compound & space group & case & functional & remark & result \\
\hline
hexagonal Mo$_{3}$CrC$_{2}$N$_{2}$ & P$\bar{6}$m2 & - & r2SCAN & - & density of states within about 0.2 eV of the Fermi level 0.383 states/eV per atom \\
tetragonal Al$_{4}$Ni$_{5}$W & P4/mmm & (001) plane strained biaxially by -1.5% & v2-sregTM & - & density of states within about 0.2 eV of the Fermi level 0.585 states/eV per atom \\
hexagonal ordered Hf$_{0.5}$Zr$_{0.5}$ & P$\bar{6}$m2 & (0001) plane strained biaxially by +3% & PBEsol & - & density of states within about 0.2 eV of the Fermi level 0.942 states/eV per atom; mean Fermi velocity 3.097 10⁵ m/s; energy relative to the unstrained cell 21.05 meV/atom; mean in-plane stress, positive in tension 5.007 GPa \\
monoclinic Au$_{4}$HfSc & C2/m & sheared by +3% between the [001] and [010] axes & r2SCAN & - & density of states within about 0.2 eV of the Fermi level 0.199 states/eV per atom; energy relative to the unstrained cell 5.348 meV/atom; shear stress 3.116 GPa \\
hexagonal BaTiSe$_{3}$ (barium titanium selenide) & P6$_{3}$/mmc & uniaxial strain ε = -2% along [0001] & vdW-DF-cx & doubtful & density of states within about 0.2 eV of the Fermi level 0.405 states/eV per atom \\
tetragonal Pd$_{2}$RhFe & P4/mmm & at the lattice parameters of FeRhNi$_{2}$ & WC & - & density of states within about 0.2 eV of the Fermi level 0.978 states/eV per atom; mean Fermi velocity 3.348 10⁵ m/s; spin polarisation near the Fermi level -8.63 %; largest spin moment on one atom 2.939 μB \\
tetragonal BiAuPd$_{5}$ & P4/mmm & - & SCAN & - & density of states within about 0.2 eV of the Fermi level 0.637 states/eV per atom \\
monoclinic PdPtSi$_{2}$ & P2$_{1}$/m & (010) plane strained biaxially by +2.4% & SCAN & - & density of states within about 0.2 eV of the Fermi level 0.259 states/eV per atom \\
orthorhombic GaPtMo & Cmmm & uniaxial strain ε = +2% along [100] & r2SCAN & - & density of states within about 0.2 eV of the Fermi level 0.582 states/eV per atom; energy relative to the unstrained cell 1.752 meV/atom; uniaxial stress, positive in tension 1.531 GPa \\
monoclinic CrTiP$_{8}$ & C2 & - & r2SCAN & doubtful & density of states within about 0.2 eV of the Fermi level 0.305 states/eV per atom; spin polarisation near the Fermi level -61.09 %; largest spin moment on one atom 1.575 μB \\
LuAgSi & P-62m & - & PBEsol & - & density of states within about 0.2 eV of the Fermi level 0.153 states/eV per atom \\
tetragonal Al$_{4}$Ta$_{2}$Zr & I4/mmm & - & PBEsol & - & density of states within about 0.2 eV of the Fermi level 0.323 states/eV per atom \\
hexagonal InNi$_{3}$ & - & at 16 GPa & HSE12s & - & density of states within about 0.2 eV of the Fermi level 0.254 states/eV per atom; spin polarisation near the Fermi level -28.81 %; largest spin moment on one atom 0.765 μB \\
tetragonal ReNb$_{8}$ & I4/mmm & - & GAM & - & density of states within about 0.2 eV of the Fermi level 1.181 states/eV per atom \\
Au4Ni & I4/mmm & on the lattice of Pd4Ni & HISS & - & density of states within about 0.2 eV of the Fermi level 0.263 states/eV per atom \\
Hf3In & P63/mmc & - & BLYP & - & density of states within about 0.2 eV of the Fermi level 0.856 states/eV per atom \\
tetragonal Al$_{5}$Ni$_{3}$Pt$_{2}$ & P4/mmm & - & r2SCAN & - & density of states within about 0.2 eV of the Fermi level 0.374 states/eV per atom \\
tetragonal CuNa$_{5}$N$_{2}$ & I4/mmm & uniaxial strain ε = -0.5% along [001] & LDA & - & density of states within about 0.2 eV of the Fermi level 0.386 states/eV per atom; energy relative to the unstrained cell 0.272 meV/atom; uniaxial stress, positive in tension -0.643 GPa \\
hexagonal NiZr$_{2}$SbP & P6$_{3}$/mmc & - & BLYP & - & density of states within about 0.2 eV of the Fermi level 0.640 states/eV per atom \\
CoN & Fm-3m & - & rSCAN & - & density of states within about 0.2 eV of the Fermi level 0.880 states/eV per atom; mean Fermi velocity 2.390 10⁵ m/s; largest spin moment on one atom 0.000 μB \\
1T-niobium(IV) sulfide & - & - & LDA & - & density of states within about 0.2 eV of the Fermi level 0.520 states/eV per atom; mean Fermi velocity 5.066 10⁵ m/s; energy relative to the P63/mmc structure 26.28 meV/atom \\
monoclinic ordered CoGe$_{0.4}$Si$_{0.6}$ & P2/m & - & r2SCAN+rVV10 & - & density of states within about 0.2 eV of the Fermi level 0.394 states/eV per atom; spin polarisation near the Fermi level -28.09 %; largest spin moment on one atom 0.859 μB \\
monoclinic Pt$_{3}$Rh$_{3}$IrFe$_{2}$ & Cm & +1.5% biaxial strain in (010), no Poisson relaxation & PBEsol & not the ground state & density of states within about 0.2 eV of the Fermi level 1.270 states/eV per atom; spin polarisation near the Fermi level 4.58 %; largest spin moment on one atom 2.986 μB; energy relative to the unstrained cell 10.93 meV/atom; mean in-plane stress, positive in tension 8.067 GPa \\
rhombohedral CrHf$_{4}$N$_{5}$ & R$\bar{3}$m & - & BEEF-vdW & - & density of states within about 0.2 eV of the Fermi level 0.304 states/eV per atom; spin polarisation near the Fermi level -22.41 %; largest spin moment on one atom 2.056 μB \\
hexagonal dicobalt germanide & P6$_{3}$/mmc & - & r2SCAN & - & density of states within about 0.2 eV of the Fermi level 0.894 states/eV per atom \\
hexagonal AlB$_{2}$ (aluminium diboride) & P6/mmm & uniaxial strain ε = +2% along [1$\bar{1}$00] & MS1 & - & density of states within about 0.2 eV of the Fermi level 0.128 states/eV per atom; energy relative to the unstrained cell 5.399 meV/atom; uniaxial stress, positive in tension 10.13 GPa \\
hexagonal MnSiN$_{2}$ (manganese silicon nitride) & P6$_{3}$/mmc & - & PBEsol & not the ground state & density of states within about 0.2 eV of the Fermi level 0.481 states/eV per atom; spin polarisation near the Fermi level 3.99 %; shear modulus (Hill average) 122.7 GPa; Young's modulus (Hill average) 305.5 GPa; elastic constant C11 267.1 GPa; elastic constant C12 66.11 GPa \\
tetragonal Ru$_{8}$W & I4/mmm & - & HSE06 & - & density of states within about 0.2 eV of the Fermi level 0.865 states/eV per atom \\
tetragonal Al$_{4}$FeCo$_{2}$ & I4mm & - & r2SCAN & - & density of states within about 0.2 eV of the Fermi level 0.393 states/eV per atom; spin polarisation near the Fermi level -12.43 %; shear modulus (Hill average) 43.48 GPa; Young's modulus (Hill average) 117.0 GPa; largest spin moment on one atom 2.692 μB; Poisson's ratio (Hill average) 0.346 \\
tetragonal SbPS & P4/nmm & - & LDA (VWN) & - & density of states within about 0.2 eV of the Fermi level 0.278 states/eV per atom \\
3C-metallic silver & - & (110) plane strained biaxially by +0.75% & SCC-DFTB (tight binding) & - & density of states within about 0.2 eV of the Fermi level 0.339 states/eV per atom; mean Fermi velocity 11.66 10⁵ m/s; energy relative to the unstrained cell 0.652 meV/atom; mean in-plane stress, positive in tension 0.811 GPa \\
tetragonal SnAu$_{3}$Pt$_{4}$ & I4/mmm & - & r2SCAN & - & density of states within about 0.2 eV of the Fermi level 0.350 states/eV per atom \\